When zinc-blende InP [F-43m] is calculated with HSE06+D3, the magnetic moment is 0.00 μB/atom.
We ran r2SCAN on rhombohedral AuInAl [R-3m, no. 166] and found that its magnetic moment is 0.00 μB/atom.
We ran r2SCAN on monoclinic ordered Sn0.5Ge0.5Se [Cm, no. 8] and found that its magnetic moment is 0.00 μB/atom.
When tetragonal AuGaTe2 [I-42d, no. 122] is calculated with r2SCAN, the magnetic moment is 0.00 μB/atom.
We ran r2SCAN on tetragonal PbSc2O2 [I4/mmm, no. 139] and found that its magnetic moment is 0.00 μB/atom.
We ran r2SCAN on monoclinic Cd2Si2AsP3 [C2, no. 5] and found that its magnetic moment is 0.00 μB/atom.
When hexagonal Ti2Ge [P-62m, no. 189] is calculated with r2SCAN, the magnetic moment is 0.00 μB/atom.
We ran r2SCAN on Ca2InGa2GeSi2O12F [P21/m] and found that its magnetic moment is 0.00 μB/atom.
When triclinic NH4In8(PH4)I10 [P1, no. 1] is calculated with r²SCAN+rVV10, the magnetic moment is 0.00 μB/atom.
We ran PBEsol on tetragonal CrB and found that its magnetic moment is 0.00 μB/atom.
When rhombohedral Rb6ZnTl6Ge6 [R-3, no. 148] is calculated with PBEsol, the magnetic moment is 0.00 μB/atom.
When orthorhombic PbSeS [Ima2, no. 46] is calculated with r²SCANh, the magnetic moment is 0.00 μB/atom.